DFT results

* interface of In0.5Ga0.5As0.5Sb0.5 with GaSb, strained to GaSb (001): HSE06 with spin–orbit coupling conduction band offset (GaSb relative to In0.5Ga0.5As0.5Sb0.5) 0.488 eV, valence band offset (In0.5Ga0.5As0.5Sb0.5 relative to GaSb) -0.235 eV, calculated band gap of In0.5Ga0.5As0.5Sb0.5 0.335 eV, calculated band gap of GaSb 0.589 eV
* interface of ZnMgSe (Zn content 93.75%) with Ge, strained to Ge (110): HSE06 with spin–orbit coupling (remark: this method failed a lab check: barrier for electrons) conduction band offset (Ge relative to Zn0.9375Mg0.0625Se) -0.045 eV
* interface of NaTaO3 with K0.5Na0.5NbO3, strained to K0.5Na0.5NbO3 (001): a dielectric-dependent hybrid with spin–orbit coupling (remark: this method failed a lab check: barrier for electrons) conduction band offset (K0.5Na0.5NbO3 relative to NaTaO3) -0.937 eV
* interface of AlAsP (P content 6.25%) with AlGaAs (Al content 6.25%), strained to GaAs (001): HSE06 with spin–orbit coupling conduction band offset (Al0.0625Ga0.9375As relative to AlAs0.9375P0.0625) -0.033 eV, valence band offset (AlAs0.9375P0.0625 relative to Al0.0625Ga0.9375As) -0.580 eV, calculated band gap of AlAs0.9375P0.0625 1.987 eV, calculated band gap of Al0.0625Ga0.9375As 1.373 eV